DFT results

Q: What does hybrid DFT (HSE06) give for tetragonal ordered AgIn$_{0.5}$Ga$_{0.5}$Te$_{2}$ (I$\bar{4}$2m)?
A: The mean electron mass is 0.07 electron masses.

Q: What does rVV10 give for NbRh2Hg (I4/mmm) (remark: doubtful: it includes the strain energy of another functional's geometry)?
A: The energy of formation is -0.20 eV per atom.

Task: estimate the DFT (r2SCAN) result for tetragonal RbNa$_{2}$BN$_{2}$ (I4/mmm).
Answer: volume 15.7 Å³ per atom

Q: What does hybrid DFT (HSE06) give for Hf2Ta2CN3 (P3m1) (on the lattice of Hf2Zr2CN3)?
A: The density of states within about 0.2 eV of the Fermi level is 0.307 states/eV per atom.

Task: estimate the r2SCAN+D3(BJ) result for orthorhombic PF$_{3}$ (Ama2) (remark: doubtful).
Answer: lattice constant a 7.939 Å, lattice constant b 8.044 Å and lattice constant c 4.319 Å

Q: What does N12 give for Ti2AlAg (P4/mmm)?
A: The elastic constant C44 is 94.47 GPa.

Q: What does hybrid DFT (HSE06) give for SrLiBi (P-6m2)?
A: The theoretical smallest direct gap is 0.933 eV, the hole mass (harmonic mean over directions) is 0.339 m_e, the shear modulus (Hill average) is 21.54 GPa, the Young's modulus (Hill average) is 52.22 GPa, the elastic constant C11 is 72.28 GPa and the elastic constant C12 is 16.78 GPa.

Task: estimate the MS-B86bl result for monoclinic InSeS (P2$_{1}$/c).
Answer: hole mass (harmonic mean over directions) 1.211 m_e

Task: estimate the hybrid DFT (HSE06) result for LiNO2 (Imm2).
Answer: theoretical band gap 4.12 eV

Q: What does hybrid DFT (HSE06) give for rhombohedral CsGeH$_{3}$ (R3m)?
A: The theoretical smallest direct gap is 2.764 eV and the hole mass (harmonic mean over directions) is 0.476 m_e.

Task: estimate the DFT (r2SCAN) result for tetragonal ordered Sc$_{0.5}$Al$_{0.5}$N (P4/mmm) (under 6 GPa).
Answer: volume 9.8 Å³ per atom

Q: What does DFT-LDA give for orthorhombic Ca$_{2}$CdSe$_{3}$ (Immm)?
A: The elastic Debye temperature is 204.4 K.

Q: What does hybrid DFT (HSE06) give for tetragonal Rb$_{2}$CrF$_{5}$ (P4/mmm) (under biaxial strain of +4.5% in the (001) plane, other dimensions fixed)?
A: The net moment is 0.00 μB per atom.

Q: What does hybrid DFT (HSE06) give for Cs$_{2}$NaLuCl$_{6}$ double perovskite (Fm$\bar{3}$m)?
A: The theoretical band gap is 6.75 eV.

Q: What does DFT (r2SCAN) give for K2PdSe2 (Immm)?
A: The theoretical band gap is 1.04 eV.

Task: estimate the PET-OMAD-S (machine-learned potential) result for monoclinic B$_{8}$P$_{5}$Sb$_{3}$ (Pm).
Answer: shear modulus (Hill average) 107.2 GPa, Young's modulus (Hill average) 255.0 GPa, Poisson's ratio (Hill average) 0.190, Vickers hardness (empirical estimate) 16.19 GPa, longitudinal speed of sound in a polycrystal 7.794 km/s and transverse speed of sound in a polycrystal 4.824 km/s